Calculated properties

When the MgPd$_{3}$Au$_{3}$ (0001) surface [No. 176] (9.3 Å slab) is calculated with WC, the DOS within ~0.2 eV of E$_{F}$ is 0.273 states/eV per atom. We ran GGA-PBEsol on a film with its surfaces parallel to the (11$\bar{2}$0) planes of LaY$_{4}$Al$_{2}$ (slab thickness of about 8 Å, indexed in the ordered cell, Al atoms nearest the surface replaced with In) and found that its DOS within ~0.2 eV of E$_{F}$ is 1.255 states/eV per atom. When the (11-20) surface of Sr2PtAl [R3m] (10.8 Å film) is calculated with r2SCAN+SOC, the DOS within ~0.2 eV of E$_{F}$ is 0.749 states/eV per atom. When the MnRu$_{5}$Ga$_{4}$ (110) surface [No. 123] (8.4 Å slab) is calculated with r2SCAN+rVV10 (remark: doubtful), the DOS within ~0.2 eV of E$_{F}$ is 0.801 states/eV per atom, the spin polarization near E$_{F}$ is -7.12 % and the largest on-site spin moment is 3.855 μB. When the RhNi$_{3}$Si$_{2}$ (010) surface [No. 26] (13.8 Å slab) is calculated with HSE, the DOS within ~0.2 eV of E$_{F}$ is 0.188 states/eV per atom. When TaNb5W2 [I4/mmm] is calculated with GGA-PBEsol, the DOS within ~0.2 eV of E$_{F}$ is 1.057 states/eV per atom. When the TaCoNiAl (110) surface [No. 216] (6.3 Å slab) is calculated with HISS, the DOS within ~0.2 eV of E$_{F}$ is 0.274 states/eV per atom. When the (11-20) surface of Mg4IrPdIn2 [P-6m2] (6.9 Å film) is calculated with r²SCAN (remark: doubtful), the DOS within ~0.2 eV of E$_{F}$ is 0.578 states/eV per atom. We ran GGA-PBEsol on the Mo$_{2}$P$_{3}$As (010) surface [No. 8] (4.7 Å slab) and found that its DOS within ~0.2 eV of E$_{F}$ is 0.652 states/eV per atom. When the Ti$_{5}$In$_{4}$Ga (110) surface [No. 123] (6.2 Å slab) is calculated with HSE, the DOS within ~0.2 eV of E$_{F}$ is 0.773 states/eV per atom. We ran optB88-vdW on the Zr$_{2}$AlN (11$\bar{2}$0) surface [No. 166] (4.8 Å slab) and found that its DOS within ~0.2 eV of E$_{F}$ is 0.486 states/eV per atom. We ran vdW-DF2 on a film with its surfaces parallel to the (100) planes of SrPd$_{2}$InSn (slab thickness of about 9 Å, indexed in the ordered cell, Sn atoms nearest the surface replaced with Pb) and found that its DOS within ~0.2 eV of E$_{F}$ is 0.630 states/eV per atom. When Rh$_{3}$Zn$_{2}$Sb [No. 164] is calculated with r2SCAN+SOC, the DOS within ~0.2 eV of E$_{F}$ is 0.519 states/eV per atom. We ran HISS on a film with its surfaces parallel to the (10$\bar{1}$0) planes of TaCrAlC (slab thickness of about 8 Å, indexed in the ordered cell, Al atoms nearest the surface replaced with Ti) and found that its DOS within ~0.2 eV of E$_{F}$ is 0.239 states/eV per atom, its spin polarization near E$_{F}$ is 24.93 % and its largest on-site spin moment is 3.027 μB. When the Sc$_{2}$ZrAl$_{5}$ (100) surface [No. 139] (10.2 Å slab) is calculated with HSE, the DOS within ~0.2 eV of E$_{F}$ is 0.301 states/eV per atom. When a film with its surfaces parallel to the (10$\bar{1}$0) planes of Ag$_{5}$Al (~9 Å thick ({11-20} of the parent hexagonal lattice), outermost Ag replaced by Cu) is calculated with r²SCAN (remark: doubtful), the DOS within ~0.2 eV of E$_{F}$ is 0.332 states/eV per atom. When the (110) surface of TiW2Mn [F-43m] (8.6 Å film) is calculated with GGA-PBEsol, the DOS within ~0.2 eV of E$_{F}$ is 0.939 states/eV per atom, the spin polarization near E$_{F}$ is -11.34 % and the largest on-site spin moment is 2.013 μB. When a film with its surfaces parallel to the (11$\bar{2}$0) planes of Ba$_{2}$AgSi (slab thickness of about 9 Å, indexed in the ordered cell, Ag atoms nearest the surface replaced with Au) is calculated with GGA-PBEsol, the DOS within ~0.2 eV of E$_{F}$ is 0.760 states/eV per atom. When the Cu$_{2}$HfP$_{2}$ (11$\bar{2}$0) surface [No. 164] (9.4 Å slab) is calculated with vdW-DF2, the DOS within ~0.2 eV of E$_{F}$ is 0.181 states/eV per atom. When TiNi$_{3}$ [No. 139] is calculated with GGA-PBEsol, the DOS within ~0.2 eV of E$_{F}$ is 0.804 states/eV per atom and the average electron speed at the Fermi level is 2.144 10⁵ m/s. When a 2D sheet of Pd$_{5}$SnTe$_{2}$ [No. 139] (number of layers: 2) is calculated with HISS, the DOS within ~0.2 eV of E$_{F}$ is 0.328 states/eV per atom. When La4Y4Sc [I4/mmm] is calculated with r²SCAN, the DOS within ~0.2 eV of E$_{F}$ is 1.653 states/eV per atom, the shear modulus (VRH average) is 16.31 GPa, the Hill Young's modulus E$_{H}$ is 42.00 GPa, the C$_{11}$ is 60.30 GPa, the C$_{12}$ is 10.61 GPa and the C$_{13}$ is 26.96 GPa. We ran GGA-PBEsol on the InGaAs$_{2}$ (11$\bar{2}$0) surface [No. 166] (7.7 Å slab) and found that its DOS within ~0.2 eV of E$_{F}$ is 0.324 states/eV per atom. When the Sc$_{4}$S (10$\bar{1}$1) surface [No. 166] (5.8 Å slab) is calculated with r2SCAN+rVV10 (remark: doubtful: the cells may differ in a second way, such as a distortion that only some of them made, so their differences needn't come from the stated change), the DOS within ~0.2 eV of E$_{F}$ is 1.294 states/eV per atom.